DFT results

We ran PBEsol on the (11-20) facet of Sr$_{2}$PtNiO$_{6}$ (R-3) (11.1 Å slab) and found that its density of states within about 0.2 eV of the Fermi energy is 0.638 states/eV per atom. We ran HSE06 on neutral interstitial Cu (Cu$_\text{i}$) in MgMoO$_{4}$ (magnesium molybdate) (Cmcm) (relative to the pure elements, supercell of 36 atoms) and found that its defect formation enthalpy ΔH$_{f}$ is 2.07 eV. We ran r2SCAN+SOC on the (10-10) surface of YPd2Sn (P63/mmc) (3.9 Å film) and found that its surface energy γ is 1.58 J/m². When Au$_{4}$Bi$_{4}$O$_{4}$Se$_{3}$S (Imm2) is calculated with SevenNet-l3i5 (machine-learned potential), the ΔH$_{f}$ is -0.62 eV atom⁻¹. We ran HSE06 on Y on the Ba site (Y$_\text{Ba}$) in Ba$_{4}$Ca$_{5}$ (I4/mmm) (site fraction 1/12) and found that its ΔE$_{sub}$ is 0.80 eV. We ran HSE06+D3(BJ) on a neutral vacancy on the Pd sublattice (V$_\text{Pd}$) in PdHF$_{6}$ (C2/m) (32-atom simulation cell) and found that its density of states within about 0.4 eV of the Fermi energy is 0.277 states/eV per atom. We ran HISS on As on the Se site (As$_\text{Se}$) (site 3 of 3) in Zr$_{2}$TiSe$_{3}$Te$_{3}$ (P3m1) (site fraction 1/12) (remark: doubtful: the average over energy may be far from the value at the Fermi level itself, and can even change the other way) and found that its density of states within about 0.4 eV of the Fermi energy is 0.135 states/eV per atom. We ran TM on Mo on the Ir site (Mo$_\text{Ir}$) in IrAl$_{3}$ (P6$_{3}$/mmc) (doped with 25% molybdenum) and found that its density of states within about 0.4 eV of the Fermi energy is 0.272 states/eV per atom.